Compound & Space group & System & Theory & Remark & Result \\
\hline
rhombohedral LuCoMnO₄ & R3m & -3% biaxial strain in the (0001) plane & PBE & - & strain normal to the (0001) plane 3.014 % \\
trigonal Pb₃SSe₂ & P3̄m1 & - & PBE & doubtful & hole mass (harmonic mean over directions) 0.125 m_e \\
cubic AgCuPdSn & F4̄3m & - & PET-OMat-S (machine-learned potential) & - & energy of formation -0.14 eV/atom \\
Heusler AuCuZn₂ & Fm3̄m & -2% uniaxial strain along [111] & SevenNet-l3i5 (machine-learned potential) & - & energy relative to the unstrained cell 1.228 meV/atom; uniaxial stress, positive in tension -1.411 GPa \\